{"formula": "gas-phase ligand exchange Sn(N(CH3)2)4 + Zn(C2H5)2 → Sn(N(CH3)2)3(C2H5) + Zn(N(CH3)2)(C2H5)", "xc": "PBE0-D3(BJ)//ωB97X-D3(BJ)", "remark": "not checked against measurements", "Δ_rH(298 K) [kJ/mol]": -23.1}
{"formula": "the gas-phase protolysis Si(CH3)3(N(CH3)2) + PH3 → CH3Si(CH3)2PH2 + HN(CH3)2", "xc": "PBE0-D3(BJ)//ωB97X-D3(BJ)", "Δ_rH(298 K) [kJ/mol]": 26.1}
{"formula": "gas-phase reaction WH2(O)Cl2 + H2 → WH3(O)Cl + HCl", "xc": "CCSD(T)//ωB97X-D3(BJ)", "remark": "the same calculation in ωB97M-V missed its lab check on transition metals' reaction enthalpies", "Δ_rH(298 K) [kJ/mol]": 87.2}
{"formula": "gas-phase abstraction Pt(MeCp)(CH3)3 + F → Pt(cyclo[C(CH2)CHCHCHCH])(CH3)3 + HF", "xc": "r2SCAN-D4//ωB97X-D3(BJ)", "remark": "the same calculation in ωB97M-V missed its lab check on transition metals' reaction enthalpies", "Δ_rH(298 K) [kJ/mol]": -194.5}
{"formula": "ligand-exchange pathway from ReF6 + AlCl3 to ReClF5 + AlCl2F in the gas phase", "xc": "PBE0-D3(BJ)//ωB97X-D3(BJ)", "remark": "not checked against measurements; strong spin-orbit coupling is left out", "Δ_rH(298 K) [kJ/mol]": -16.1}
{"formula": "ligand-exchange pathway from WHCl4 + AlH3 to WH2Cl3 + AlH2Cl in the gas phase", "xc": "CCSD(T)//ωB97X-D3(BJ)", "remark": "not checked against measurements; a structure keeps a stray imaginary mode; strong spin-orbit coupling is left out", "Δ_rH(298 K) [kJ/mol]": -92.1}
{"formula": "gas-phase silylation reaction ScBr3 + Si2Cl6 → Sc(SiCl3)Br2 + SiBrCl3", "xc": "PBE0-D3(BJ)//ωB97X-D3(BJ)", "remark": "not checked against measurements; an atom bridges the metal and another atom in the product", "Δ_rH(298 K) [kJ/mol]": 66.9}
{"formula": "B(CH2)(CH3)2 + H2O abstraction channel of the gas-phase B(CH3)3 + OH reaction", "xc": "PBE0-D3(BJ)//ωB97X-D3(BJ)", "Δ_rH(298 K) [kJ/mol]": -88.5}
{"formula": "PtF6 + CH3C(O)OH → Pt(CH3C(O)O)F5 + HF (protonolysis, gas phase)", "xc": "PBE0-D3(BJ)//ωB97X-D3(BJ)", "remark": "the same calculation in ωB97M-V missed its lab check on transition metals' reaction enthalpies; strong spin-orbit coupling is left out", "Δ_rH(298 K) [kJ/mol]": -90.3}
{"formula": "gas-phase reaction Mo(NH2)3Cl + NH3 → Mo(NH2)4 + HCl", "xc": "r2SCAN-D4//ωB97X-D3(BJ)", "remark": "the same calculation in ωB97M-V missed its lab check on transition metals' reaction enthalpies", "Δ_rH(298 K) [kJ/mol]": 105.4}
{"formula": "vapor-phase conversion of Co(CH2CHCH2)(CO)2 into CoH(CH2CHCH2)(NH2)(CO)2 via NH3 oxidative addition", "xc": "CCSD(T)//ωB97X-D3(BJ)", "remark": "the same calculation in ωB97M-V missed its lab check on transition metals' reaction enthalpies; a large T1 diagnostic; a species has a lower, rearranged form; the path may end in a higher isomer of the product", "Δ_rH(298 K) [kJ/mol]": 84.6}
{"formula": "ligand-exchange pathway from SiBr4 + Ga(CH3)3 to SiBr3CH3 + Ga(CH3)2Br in the gas phase", "xc": "CCSD(T)//ωB97X-D3(BJ)", "remark": "not checked against measurements", "Δ_rH(298 K) [kJ/mol]": -96.1}
{"formula": "insertion SiH(CH3)3(g) + SiF2(g) → CH3SiH(CH3)SiF2CH3(g)", "xc": "PBE0-D3(BJ)//ωB97X-D3(BJ)", "Δ_rH(298 K) [kJ/mol]": -151.3}
{"formula": "gas-phase protolysis Sc(MeCp)3 + HI → Sc(MeCp)2I + MeCpH", "case": "MeCpH: 1-methylcyclopentadiene", "xc": "PW6B95-D3(BJ)//ωB97X-D3(BJ)", "remark": "the same calculation in ωB97M-V missed its lab check on transition metals' reaction enthalpies", "Δ_rH(298 K) [kJ/mol]": -90.8}
{"formula": "the gas-phase ligand exchange Ni(CH2CHCH2)Cp + Al(C2H5)3 → Ni(C2H5)Cp + Al(CH2CHCH2)(C2H5)2", "xc": "CCSD(T)//ωB97X-D3(BJ)", "remark": "not checked against measurements; a large T1 diagnostic", "Δ_rH(298 K) [kJ/mol]": 93.6}
{"formula": "gas-phase abstraction Ni(EtCp)2 + F → Ni(cyclo[C(CHCH3)CHCHCHCH])(EtCp) + HF", "xc": "r2SCAN-D4//ωB97X-D3(BJ)", "remark": "the same calculation in ωB97M-V missed its lab check on transition metals' reaction enthalpies", "Δ_rH(298 K) [kJ/mol]": -238.0}